At the ωB97M-V/SMD//B3LYP-D4 level, the second transition state in the aqueous cleavage of the Ga-Sb bond of GaCl2(H2O)-SbH2 (a cluster model of GaSb) by water (3 further explicit waters, in pure water, hydrolysis; at this point: Ga-Sb breaks) shows a Wiberg bond order between the central Ga and the leaving Sb of 0.44, an IAO charge on the central Ga atom of 0.92 e and a leaving Sb atom charge (IAO) of 0.53 e. According to ωB97M-V/SMD//B3LYP-D4, the intermediate in the aqueous cleavage of the Ga-Sb bond of Ga(OH)2(H2O)-SbH2 (a cluster model of GaSb) by acid hydrolysis with H3O⁺ (3 further explicit waters, etchant at 1 mol/L, hydrolysis; at this point: with the bond whole and no new group other than water on the metal) has a Wiberg bond order between the central Ga and the leaving Sb of 0.73, an IAO charge on the central Ga atom of 1.18 e and a leaving Sb atom charge (IAO) of 0.69 e. According to ωB97M-V/SMD//B3LYP-D4, the first activated complex formed as HCl splits the gallium–antimony bond of Ga(OH)$_{2}$(H$_{2}$O)-SbH$_{2}$ (a cluster mimicking GaSb) in aqueous solution (3 further explicit waters, etchant at 1 mol/L, its parts already together, a path on which the metal first binds the new group; at this point: Ga-Cl forms) has a Wiberg bond order between the central Ga and the leaving Sb of 1.02, an IAO charge on the central Ga atom of 0.92 e, a leaving Sb atom charge (IAO) of 0.19 e and a Wiberg bond index of the forming Ga–Cl bond of 0.20. According to ωB97M-V/SMD//B3LYP-D4, the second transition state in the aqueous oxidation of the Ga-Sb bond of GaCl2(H2O)-SbH2 (a cluster model of GaSb) by H2O2 (3 further explicit waters, etchant at 1 mol/L, multistep oxidation; at this point: Ga-O forms and Ga-Sb breaks) has a Wiberg bond order between the central Ga and the leaving Sb of 0.65, an IAO charge on the central Ga atom of 0.80 e, a leaving Sb atom charge (IAO) of 1.11 e and a Wiberg bond index of the forming Ga–O bond of 0.09. According to ωB97M-V/SMD//B3LYP-D4, the first transition state in the aqueous cleavage of the Ga-Sb bond of GaCl2(H2O)-SbH2 (a cluster model of GaSb) by water (3 further explicit waters, in pure water, hydrolysis; at this point: H transfer) has a Wiberg bond order between the central Ga and the leaving Sb of 0.85, an IAO charge on the central Ga atom of 0.74 e and a leaving Sb atom charge (IAO) of 0.51 e.